compound, case, theory, workfunction [eV]
Se8TaZr3, "point defect P_Se (site 4 of 4) in a sheet, 12.5% P substitution", DFT-LDA, 5.82